When a C atom (in a molecule with no bond to the surface; bonded to 3 H and N; one of 6 alike) of intact adsorbed HfCp(NMe2)3 on a-SiO2 (4.1 OH/nm²) (adsorbed at a surface density of 0.69 × 10¹⁴ per cm²) is calculated with r2SCAN ΔSCF on r2SCAN+rVV10 geometries (remark: not checked against measurements; one small patch, and a learned potential made the glass; the surface is metastable, as it has a lower form; at best metastable, as a reacted form is lower), the BE(C 1s) − BE(C 1s of C bound to 3 H and one N in gas-phase HfCp(NMe2)3) is 0.15 eV, the initial-state term of the carbon 1s core-level shift (CLS), taking carbon bonded to 3 H and N in an isolated (C₅H₅)Hf[N(CH₃)₂]₃ molecule as zero is 0.85 eV and the final-state contribution to the C 1s core-level shift relative to C bonded to 3 H and N in gas-phase HfCp(NMe2)3 is -0.70 eV.